Computed values

Crystal	System	Theory	Remark	Result
isolated slab with 6 metal-atom layers built from bulk ferroelectric Pca21 Hf0.5Zr0.5O2 in the (100) orientation	polar axis c, Hf and Zr in alternate planes, 1×2 cell, bare, doped with 2 La for Hf and 1 O vacancy per 51 Å² cell, dopants in the outermost cation layer at the face with the lower vacuum level before doping	one-shot HSE06 on r2SCAN+rVV10 orbitals and geometries	not checked against measurements; the doped film is only metastable	solution energy (taking up hexagonal La2O3 and giving off monoclinic HfO2) -0.436 eV per La
isolated slab with 6 metal-atom layers built from bulk ferroelectric Pca21 HfO2 in the (100) orientation	polar axis c, 1×2 cell, bare, doped with 1 La for Hf and 1 interstitial H per 51 Å² cell, dopants in the second cation layer	PBEsol on r2SCAN+rVV10 geometries	not checked against measurements; includes a lasting rearrangement of the host; includes a move of the H to the surface	solution energy (taking up hexagonal La2O3 and H2O and giving off monoclinic HfO2) 0.131 eV per La; change on doping in the vacuum-level step (face near the dopants minus far face) -0.82 eV